DFT results

According to B2GP-PLYP-D3(BJ)//ωB97X-D3(BJ), the gas-phase dissociative electron attachment e⁻ + InH3(SMe2) → InH3⁻ + Me2S (remark: not checked against measurements) has an Eth (thermochemical, 0 K) of 0.23 eV.

At the CCSD(T)//ωB97X-D3(BJ) level, the gas-phase dissociative electron attachment e⁻ + SeCl → Se⁻ + Cl (remark: not checked against measurements) shows an Eth (thermochemical, 0 K) of 0.65 eV.

At the B2GP-PLYP-D3(BJ)//ωB97X-D3(BJ) level, the gas-phase dissociative ionization e⁻ + Rh(dmae)2 → Rh(dmae) + dmae⁺ (rearranged) + 2 e⁻ (dmae: 2-dimethylaminoethoxo) (remark: not checked against measurements; a ground state's spin is unsure) shows an Eth (thermochemical, 0 K) of 9.84 eV.

According to ωB97M-V//ωB97X-D3(BJ), the electron-induced dipolar dissociation of gaseous RuH2F2 into F⁻ and rearranged RuH2F⁺ (remark: not checked against measurements) has an Eth (thermochemical, 0 K) of 9.73 eV.